Computed values

crystal, case, method, remark, result
"H_i defect in amorphous Ga-Zn oxide, cation ratio Ga:Zn = 1:1", -, HSE06 (relaxed in HSE06), a learned potential made the glass; not checked against measurements; the RPA puts such levels lower in energy, "std. dev. over samples of the (+1/-1) CTL (lowest-energy site per charge state, hydride sites only at charge -1) 0.15 eV; standard deviation over samples of the +1/-1 transition level, between each charge's most stable site 0.14 eV"
Si(111) terminated with one H per outermost Si atom, "etch step (*Si)SiCl3 + HF(g) → *SiH + SiCl3F(g) (HF breaking the last Si-Si back bond), in-plane supercell area: 1.15 nm2", transition-state theory on ωB97M-V//r²SCAN+rVV10, r2SCAN+rVV10 missed its lab check on barriers, "log10 of the rate per empty site in s⁻¹ for gas-phase reactant at 1 Torr crossing the barrier at 25 °C -27.5; log10 of the rate per empty site in s⁻¹ for gas-phase reactant at 1 Torr crossing the barrier at 250 °C -14.5; log10 of the rate per empty site in s⁻¹ for gas-phase reactant at 1 Torr crossing the barrier at 600 °C -7.5; log10 of the rate coefficient in s⁻¹ for crossing the activation barrier from the adsorbed state, 25 °C -21.2; log10 of the rate coefficient in s⁻¹ for crossing the activation barrier from the adsorbed state, 250 °C -7.2"